{"compound": "CoSi (cobalt monosilicide)", "space_group": "P213", "system": "free-standing [100] NW (diameter 1.08 nm), 38 atoms per unit cell, composition Co19Si19", "method": "RPBE on rescaled r2SCAN geometries", "remark": "not checked against measurements", "excess energy with respect to bulk at 0 K [eV atom⁻¹]": 0.495, "excess energy per unit nominal surface area at 0 K [J/m²]": 1.96}
{"compound": "PtSi (platinum silicide)", "space_group": "Pnma", "system": "free-standing [010] NW (diameter 0.57 nm), 6 atoms per unit cell, composition Pt3Si3", "method": "PBEsol on rescaled r2SCAN geometries", "remark": "not checked against measurements; run without spin, though it may be magnetic", "excess energy with respect to bulk at 0 K [eV atom⁻¹]": 1.162, "excess energy per unit nominal surface area at 0 K [J/m²]": 1.76}
{"compound": "Cu (copper)", "space_group": "Fm-3m", "system": "free-standing (111) nanofilm (thickness 3.1 nm), 15 monolayers", "method": "r2SCAN", "remark": "not checked against measurements", "excess energy with respect to bulk at 0 K [eV atom⁻¹]": 0.071, "excess energy per unit nominal surface area at 0 K [J/m²]": 1.55}
{"compound": "Al", "space_group": "Fm-3m", "system": "free-standing 0.95 nm diameter [111] nanowire, 31 atoms per repeat", "method": "PBEsol on rescaled r2SCAN geometries", "remark": "not checked against measurements", "excess energy with respect to bulk at 0 K [eV atom⁻¹]": 0.519, "excess energy per unit nominal surface area at 0 K [J/m²]": 1.23}
{"compound": "Rh (rhodium metal)", "space_group": "Fm-3m", "system": "free-standing [111] NW (diameter 0.56 nm), 12 atoms/cell", "method": "PBEsol on rescaled r2SCAN geometries", "remark": "not checked against measurements", "excess energy with respect to bulk at 0 K [eV atom⁻¹]": 1.887, "excess energy per unit nominal surface area at 0 K [J/m²]": 3.14}
{"compound": "Nb", "space_group": "Im-3m", "system": "free-standing 0.45 nm diameter [110] nanowire, 4 atoms per repeat", "method": "r2SCAN", "remark": "not checked against measurements; magnetic here, unlike the bulk, perhaps spuriously", "excess energy with respect to bulk at 0 K [eV atom⁻¹]": 2.583, "excess energy per unit nominal surface area at 0 K [J/m²]": 2.52}
{"compound": "CoAl (cobalt aluminide)", "space_group": "Pm-3m", "system": "free-standing (100) nanofilm (thickness 1.84 nm), 13 atomic planes, top and bottom surfaces terminated by aluminum", "method": "PBEsol", "remark": "not checked against measurements", "energy per atom relative to the bulk crystal at 0 K (excess atoms referenced to Al metal) [eV atom⁻¹]": 0.116, "surface energy per nominal area at 0 K (excess atoms referenced to Al metal) [J/m²]": 1.51}
{"compound": "Ag (elemental silver)", "space_group": "Fm-3m", "system": "free-standing [100] NW (diameter 0.87 nm), 14 atoms/cell", "method": "PBEsol on rescaled r2SCAN geometries", "remark": "not checked against measurements", "excess energy with respect to bulk at 0 K [eV atom⁻¹]": 0.616, "excess energy per unit nominal surface area at 0 K [J/m²]": 1.27}
{"compound": "Ir (iridium)", "space_group": "Fm-3m", "system": "free-standing [100] NW (diameter 0.43 nm), 4 atoms/cell", "method": "PBEsol on rescaled r2SCAN geometries", "remark": "not checked against measurements", "excess energy with respect to bulk at 0 K [eV atom⁻¹]": 3.130, "excess energy per unit nominal surface area at 0 K [J/m²]": 3.85}
{"compound": "Mo", "space_group": "Im-3m", "system": "free-standing 4.01 nm thick (110) film, 18 atomic layers", "method": "r2SCAN", "remark": "not checked against measurements", "excess energy with respect to bulk at 0 K [eV atom⁻¹]": 0.149, "excess energy per unit nominal surface area at 0 K [J/m²]": 3.04}
{"compound": "TiSi", "space_group": "Pnma", "system": "free-standing 1.3 nm thick (100) film, 16 atomic layers, both faces Ti-terminated and cut 0.86 Å above the next Si layer", "method": "RPBE on rescaled r2SCAN geometries", "remark": "not checked against measurements", "excess energy with respect to bulk at 0 K [eV atom⁻¹]": 0.308, "excess energy per unit nominal surface area at 0 K [J/m²]": 2.13}
{"compound": "NiAl (nickel monoaluminide)", "space_group": "Pm-3m", "system": "free-standing (111) nanofilm (thickness 1.07 nm), 13 atomic planes, top and bottom surfaces terminated by aluminum", "method": "r2SCAN", "remark": "not checked against measurements", "energy per atom relative to the bulk crystal at 0 K (excess atoms referenced to Al metal) [eV atom⁻¹]": 0.218, "surface energy per nominal area at 0 K (excess atoms referenced to Al metal) [J/m²]": 1.60}
{"compound": "PtAl", "space_group": "P213", "system": "free-standing 0.24 nm thick (100) film, 2 atomic layers, both faces Al/Pt-terminated and cut 0.92 Å above the next Al/Pt layer", "method": "r2SCAN", "remark": "not checked against measurements", "excess energy with respect to bulk at 0 K [eV atom⁻¹]": 1.014, "excess energy per unit nominal surface area at 0 K [J/m²]": 1.37}
{"compound": "TiSi2", "space_group": "Cmcm", "system": "free-standing 0.55 nm diameter [001] nanowire, 6 atoms per repeat, as Ti2Si4", "method": "RPBE on rescaled r2SCAN geometries", "remark": "not checked against measurements", "excess energy with respect to bulk at 0 K [eV atom⁻¹]": 0.972, "excess energy per unit nominal surface area at 0 K [J/m²]": 1.48}
{"compound": "Ta", "space_group": "Im-3m", "system": "free-standing 0.47 nm thick (110) film, 2 atomic layers", "method": "PBEsol on rescaled r2SCAN geometries", "remark": "not checked against measurements", "excess energy with respect to bulk at 0 K [eV atom⁻¹]": 1.247, "excess energy per unit nominal surface area at 0 K [J/m²]": 2.62}
{"compound": "CoSi2 (cobalt disilicide)", "space_group": "Fm-3m", "system": "free-standing (110) nanofilm (thickness 0.75 nm), 4 monolayers", "method": "r2SCAN", "remark": "not checked against measurements", "excess energy with respect to bulk at 0 K [eV atom⁻¹]": 0.404, "excess energy per unit nominal surface area at 0 K [J/m²]": 1.94}